Computed values

Crystal; System; Functional; Remark; Result
β-Si3N4(0001) with 6.0 NH2 and 6.0 NH per nm²; "band of the C-H stretch of CH2 bonded to two C (the lower in wavenumber of 2 such; one mode per cell) at the reacting site after the step Ru(chd)(CO)3 → Ru(chd)(CO)2* + CO (chd = 1,3-cyclohexadiene), 1.5 nm² cell"; PBEsol; the product may have lower forms; average length of the stretching bonds 1.110 angstrom
amorphous SiO2 with 4.1 OH per nm²; "band of the C-H stretch of CH2 bonded to C and N (the 3rd highest in wavenumber of 3 such; one mode per cell) at the reacting site after the step O-H* + SiMe3(NC4H8) → O-SiMe2(NC4H8)* + CH4, 1.5 nm² cell"; r²SCAN+rVV10; "one small patch, and a learned potential made the glass; the product may have lower forms"; "average length of the stretching bonds 1.099 angstrom; k_∥ (Cartesian, interatomic, along the bond) 28.0 eV/Å²"